Calculated properties

Task: estimate the r²SCAN result for an In atom (bonded to 5 O; to 6 O without the defect; 2.33 Å from the defect) at an O vacancy holding two H (charge +2; as one H on metal and a hydroxyl; the missing O was bonded to 2 In and 1 Ga; nearest metals Ga at 1.7 Å, In at 2.0 Å, In at 2.3 Å, In at 3.6 Å and Zn at 4.6 Å) in low-density amorphous InGaZnO4 (4.75 g/cm³) (remark: not checked against measurements; a learned potential made the glass; without the cell's charged background, about 0.2 eV higher per unit of positive charge; with the core hole its sign may differ).
Answer: initial-state In 1s core-level shift (CLS) from the mean In binding energy in the defect-free film 0.52 eV and initial-state indium 1s core-electron binding energy minus that of the same atom without the defect 0.64 eV

Task: estimate the r²SCAN result for an In atom (bonded to 5 O; 3.22 Å from the defect) at an O vacancy holding one H (charge -1; as H on metal; the missing O was bonded to 4 In; nearest metals In at 2.2 Å, In at 2.4 Å, In at 2.5 Å, In at 2.6 Å and In at 2.6 Å) in amorphous indium gallium zinc oxide with an atomic ratio of In:Ga:Zn = 10:1:1 (remark: not checked against measurements; a learned potential made the glass; it may ionize in a larger cell; metals trap two of the electrons, and in HSE06 such forms are almost never as stable as charge +1; without the cell's charged background, about 0.2 eV higher per unit of positive charge; with the core hole its sign may differ).
Answer: initial-state In 1s core-level shift (CLS) from the mean In binding energy in the defect-free film -0.15 eV and initial-state indium 1s core-electron binding energy minus that of the same atom without the defect 0.04 eV

Q: What does r²SCAN give for an In atom (neighbours O at 2.05, 2.06, 2.13, 2.14 and 2.20 Å; nearest metal In at 3.20 Å; 2.44 Å from the defect) at interstitial H (charge +1; as a hydroxyl; nearest metals Ga at 2.3 Å, In at 2.4 Å, Ga at 2.5 Å, Ga at 2.8 Å and In at 3.0 Å) in amorphous indium gallium zinc oxide with an atomic ratio of In:Ga:Zn = 2:1:1 (remark: not checked against measurements; a learned potential made the glass; without the cell's charged background, about 0.2 eV higher per unit of positive charge; with the core hole its sign may differ)?
A: The initial-state In 1s core-level shift (CLS) from the mean In binding energy in the defect-free film is -0.17 eV and the initial-state indium 1s core-electron binding energy minus that of the same atom without the defect is 0.56 eV.

Task: estimate the r²SCAN result for an In atom (bonded to 5 O; to 6 O without the defect; 2.50 Å from the defect) at an O vacancy holding one H (charge +1; as H on metal; the missing O was bonded to 3 In and 1 Ga; nearest metals Ga at 2.0 Å, In at 2.3 Å, In at 2.4 Å, In at 2.5 Å and In at 2.9 Å) in amorphous indium gallium zinc oxide with an atomic ratio of In:Ga:Zn = 3:1:1 (remark: not checked against measurements; a learned potential made the glass; without the cell's charged background, about 0.2 eV higher per unit of positive charge; with the core hole its sign may differ).
Answer: initial-state In 1s core-level shift (CLS) from the mean In binding energy in the defect-free film 0.49 eV and initial-state indium 1s core-electron binding energy minus that of the same atom without the defect 0.31 eV